First-principles data

With r2SCAN on r2SCAN+rVV10 geometries, we obtain for an O atom (in C2H6OSSb; bonded to C and Sb; accepting an H bond from O) of the adsorbed product of the step O-Sb(OEt)2* + H2S → O-Sb(OEt)(SH)* + EtOH (earlier: Sb(OEt)3 binds at O-H and loses OEt as EtOH) on α-cristobalite SiO2 (101) with silanol number αOH = 4.9 nm⁻² (single silanols) (at a coverage of 0.61/nm²) (remark: the product may have lower forms; less sure, as electrons probably drifted into a level that the hole pulls down) an atoms-in-molecules (AIM) charge on O with the core vacancy present and its charge counted of -0.71 e and an extra electrons in the adsorbate's Bader volumes with the core hole relative to the ground state (overestimate of charge transfer) of 0.14.
Calculations on an O atom (bonded to 3 In and 1 Zn at 2.03 to 2.21 Å) in non-crystalline In–Ga–Zn oxide with [In]:[Ga]:[Zn] = 3:2:1 (quenched structure 3, no defects) with LAK on r2SCAN geometries (remark: such values missed their lab check; a learned potential made the glass) yield a ¹⁷O quadrupolar coupling constant C_Q of -2.72 MHz.
With HSE06, we obtain for an O-vacancy complex (V_C–O_C) in cubic diamond (C) (net magnetization 3 μB (q = -1), 2 μB (q = -2)) (remark: the spin is unsure; a lower electronic state was found; such barriers missed their lab check, and real ones can be far lower) an electron capture barrier from Marcus theory (initial charge state -1) of 0.02 eV.
With optB88-vdW//rev-vdW-DF2, we obtain for CH3CHC(a) → CH2CHC(a) + H(a) on Ti5Si3(0001)-Si/Ti (remark: the same calculation in rev-vdW-DF2 missed its lab check; the program warned about an electronic state; the barrier may be too low, as DFT didn't follow the whole path) an activation energy from the adsorbed reactant of 0.67 eV.
Calculations on an N atom (in C6H18N3Ti; bonded to 2 C and Ti, and to Si of the surface) of the adsorbed product of the step Ti(NMe2)4 → Ti(NMe2)3* + NMe2* on clean Si(100)-p(2×2) with buckled dimers (at a coverage of 0.85/nm²) with r2SCAN ΔSCF on r2SCAN+rVV10 geometries (remark: not checked against measurements; the product may have lower forms) yield a N 1s binding energy shift relative to N bonded to 2 C and Ti in gas-phase TDMAT of 1.78 eV, an initial-state part of the N 1s shift (relative to N bonded to 2 C and Ti in gaseous Ti(NMe2)4) of 3.33 eV and a final-state (screening) part of the N 1s shift (relative to N bonded to 2 C and Ti in gaseous Ti(NMe2)4) of -1.55 eV.
Calculations on a-Ga-Zn-O (Ga:Zn = 1:2) containing an O_i defect with HSE06 (relaxed in HSE06) (remark: a learned potential made the glass; not checked against measurements, and a related check on crystals missed) yield a standard deviation among sites of the thermodynamic charge transition level (0/-2) of 0.19 eV, a standard deviation among sites of the thermodynamic charge transition level (0/-1) of 0.37 eV, a standard deviation among sites of the thermodynamic charge transition level (-1/-2) of 0.20 eV, a σ[ε(0/-2) − EV] over sites of 0.20 eV, a σ[ε(0/-1) − EV] over sites of 0.38 eV and a σ[ε(-1/-2) − EV] over sites of 0.20 eV.
With r2SCAN, we obtain for diffusion of Ti-site vanadium via Ti vacancies in osbornite (TiN) (path: the lowest for long-range travel) (remark: a rival form or path lies close; not checked against measurements) a ΔP_min, lowest principal value of the transition-state elastic dipole tensor less the orientational average of the ground-state one (P > 0 for expansion) of 4.7 eV, a middle eigenvalue of ΔP = P_saddle − ⟨P_ground state⟩, with ⟨ ⟩ the average over orientations (positive for lattice expansion) of 4.7 eV and a largest eigenvalue of ΔPij = Pij(saddle) − ⟨Pij(ground state)⟩ averaged over orientations (positive for lattice expansion) of 25.0 eV.
Calculations on a Ga atom (neighbours O at 1.81, 1.83, 1.89 and 1.91 Å; nearest metal Ga at 2.63 Å; 2.86 Å from the defect) at an O vacancy (charge +2; the missing O was bonded to 2 In, 1 Ga and 1 Zn; nearest metals Zn at 2.3 Å, In at 2.5 Å, In at 2.7 Å, Ga at 2.9 Å and In at 3.1 Å) in amorphous In-Ga-Zn oxide (In:Ga:Zn = 3:1:1) with LAK on r2SCAN geometries (remark: such values missed their lab check; a learned potential made the glass; the sign means little, as η is near 1) yield a C_Q (e²qQ/h) of ⁷¹Ga of -25.0 MHz and an electric field gradient asymmetry parameter of 0.94.
Calculations on the gas-phase dissociation Co(CO)2(NO)(PMe3) → Co(CO)2(PMe3) + NO with r2SCAN-D4//ωB97X-D3(BJ) (remark: not checked against measurements) yield a ΔE_diss(0 K) of 2.93 eV.
Calculations on planar-constrained hexagonal h-AlN with 16.7% of the cations replaced by Zn and 16.7% by Hf (pinned to the wurtzite polymorph's (0001) surface mesh, biaxial in-plane strain of +1%, cation disorder from a single Al32Zn8Hf8N48 SQS) with r2SCAN+rVV10 yield a CN_eff(Al) of 3.6, a mean bond length of aluminum atoms of 1.862 Å, a CN_eff(Zn) of 3.5, a mean bond length of zinc atoms of 1.968 Å, a CN_eff(Hf) of 4.3 and a mean bond length of hafnium atoms of 2.040 Å.
Calculations on the ligand swap between SiH2Cl2 and Si(CH3)3(N(CH3)2) in the gas phase, forming SiHCl2N(CH3)2 + SiH(CH3)3 with PW6B95-D3(BJ)//ωB97X-D3(BJ) (remark: not checked against measurements; part of the path wasn't followed, so the barrier may be higher) yield an activation enthalpy at 298 K relative to the separated reactants on the singlet surface of 82.9 kJ/mol.
With rev-vdW-DF2, we obtain for the band of the bend of SiH bonded to three Si (mixed with the bend of SiH bonded to Ge and two Si; 2 modes per cell) at the reacting site before the step H* + H* → H2(g) (at the two atoms of one dimer (Si-H and Si-H)) on otherwise clean Si0.75Ge0.25(001)-2×1 (cell covering 2.4 square nanometres) (remark: not checked against measurements) a surface-normal component of the infrared intensity per cell of 0.0 km/mol.
With RPBE on rescaled rev-vdW-DF2 geometries, we obtain for Zr substituting for one Rh atom 2.2 Å beneath the stepped Rh(211) surface (remark: the same calculation in rev-vdW-DF2 missed its lab check on pure metals) a reaction energy ΔE for host + Zr(s) → Zr-substituted host + Rh(s) of -2.48 eV and a ΔE_seg (this site minus the equivalent site at 4.5 Å depth) of -0.55 eV.
With RPBE//rev-vdW-DF2, we obtain for chd adsorbed on Mo(110) precovered with 10.7 O per nm² (1.12 nm² cell, chd: 1,3-cyclohexadiene) (remark: the same calculation in rev-vdW-DF2 missed its lab check on clean surfaces; the layer rearranges into a higher form than its reference, and a lower one may exist; the layer has a lower arrangement that the search missed) an energy of adsorption (negative = exothermic) of -0.17 eV and an E_ads − E_ads(clean surface), positive if weaker of 0.83 eV.
Calculations on the exchange reaction GeH2(CH3)2(g) + Al(CH3)3(g) → GeH(CH3)3(g) + AlH(CH3)2(g) with ωB97X-D3(BJ) yield a r(Ge–C) for the bond formed in the first product of 1.95 Å, a Mayer bond order of the new Ge-C bond in the first product of 1.05, a Hirshfeld atomic charge of germanium in product 1 of 0.36 e, a r(Al–H) for the bond formed in the second product of 1.59 Å, a Mayer bond order of the new Al-H bond in the second product of 0.94 and an Al Hirshfeld charge (product 2) of 0.55 e.
With LAK on r2SCAN geometries, we obtain for an O atom (bonded to 3 In and 1 Zn; 2.90 Å from the defect) at an O vacancy (charge +2; the missing O was bonded to 2 In and 1 Ga; nearest metals Ga at 1.3 Å, In at 2.4 Å, In at 2.5 Å, Zn at 2.9 Å and In at 3.3 Å) in non-crystalline In–Ga–Zn oxide with [In]:[Ga]:[Zn] = 10:1:1 (remark: such values missed their lab check; a learned potential made the glass; includes a lasting rearrangement of the glass) a ¹⁷O quadrupolar coupling constant C_Q of -1.17 MHz.
Calculations on an In atom (bonded to 5 O at 2.05 to 2.24 Å) in non-crystalline In-Ga oxide of metal composition In:Ga = 2:1 (quenched structure 5, no defects) with LAK on r2SCAN geometries (remark: such values missed their lab check, which had only other elements; a learned potential made the glass) yield a ¹¹⁵In quadrupolar coupling constant C_Q of 300 MHz.
With transition-state theory on RPBE, we obtain for a lone molybdenum atom on platinum (111) carrying 25% of a monolayer of sulfur (remark: not checked against measurements; the adatom is metastable, as it's lower once it enters or rearranges the surface; it has partly or wholly broken a bond of the surface; the added element's arrangement is assumed; the prefactor is assumed, and may be tenfold off) a single-path hopping rate in the most favourable direction at 25 °C of 71000 s⁻¹, a single-path hopping rate in the most favourable direction at 100 °C of 3.5e+06 s⁻¹, a single-path hopping rate in the most favourable direction at 250 °C of 3.2e+08 s⁻¹ and a single-path hopping rate in the most favourable direction at 400 °C of 4.2e+09 s⁻¹.
Calculations on one impact of a neutral 15 eV Ar atom on clean Si0.5Ge0.5(100)-p(2×2) surface with buckled dimers (at normal incidence, lateral offsets 0.80 Å from Ge at the top and 1.81 Å from Ge 1.5 Å down from the top, surface at 0 K, at F_max on the projectile) with r2SCAN molecular dynamics (remark: one trajectory, not a mean) yield a force F exerted on the projectile of 20.9 eV/Å, a projectile distance to the closest germanium atom of 1.73 Å, a depth z of the projectile (z = 0 at the topmost host atom, z > 0 below) of -1.24 Å and a projectile kinetic energy of 4.78 eV.
With r2SCAN, we obtain for an O atom (bonded to 4 In; to 3 In without the defect; 2.80 Å from the defect) at an O vacancy holding one H (charge +1; as H on metal; the missing O was bonded to 3 In and 1 Ga; nearest metals In at 2.5 Å, In at 2.5 Å, In at 2.7 Å, Ga at 2.7 Å and In at 3.0 Å) in non-crystalline In-Ga oxide of metal composition In:Ga = 1:1 (remark: not checked against measurements; a learned potential made the glass; includes a lasting rearrangement of the glass; without the cell's charged background, about 0.2 eV higher per unit of positive charge; with the core hole its sign may differ) an initial-state ΔBE(O 1s) vs. the O mean in the defect-free film of 0.22 eV and an O 1s binding energy shift in the initial-state approximation, relative to the same atom without the defect of 0.66 eV.
Calculations on a short-circuited Pt(111)/wurtzite Al0.67Sc0.33N(0001)/Pt(111) capacitor (8 cation planes thick, ordered alloy with zigzag chains of the rarer cation, fcc Pt strained to fit the film, single domain, with In in place of all the outermost cations at its top interface, polarized toward the top interface) with HSE06 band edges on the r2SCAN+rVV10 line-up (remark: this method missed its lab check; a band edge is near the Fermi level in r2SCAN+rVV10, so carriers may spill into the film) yield a Φn (P pointing away from the interface) of 2.34 eV, an n-type SBH (polarization into the interface) of 3.70 eV, a hole injection barrier at the electrode from which the polarization points away of 2.01 eV and a hole barrier height for polarization directed toward the interface of 0.65 eV.
With DD-RSH-CAM, we obtain for substitutional Si on the O site in HfZrO4 (P-1, triclinic) (ordered alloy, Wyckoff 2i, site environment 1 Hf + 2 Zr + 1 O, d_avg = 2.20 Å) (remark: the carriers may be the host's own; a charge may not be stable) a (2−/3−) triple acceptor level above the valence band of 6.03 eV and a (2−/3−) triple acceptor level below the conduction band of 0.50 eV.
Calculations on the gas-phase fragmentation of BH2(NiPr2) into separated NiPr2⁺ (isomerized) and BH2⁻ ions by inelastic electron scattering with PBE0-D3(BJ)//ωB97X-D3(BJ) (remark: not checked against measurements; a ground state's spin is unsure) yield a reaction threshold energy from thermochemistry at 0 K of 9.67 eV.
Calculations on substitutional N on the O site in anatase (TiO2) (net magnetization 0 μB (q = +7), 1 μB (q = +6)) with DD-r2SCAN + one-dimensional multiphonon theory with HSE06 coupling (remark: it has rearranged away from the named sites; the same atoms are lower as another defect; one charge is never the lowest (negative U); an unsure charge correction; one vibration describes it poorly; from an extrapolated curve; other routes probably dominate; such values missed their lab check badly, and real capture can be far faster) yield a direct multiphonon electron capture cross-section at 300 K, charge state +7 of 5.1e-15 cm².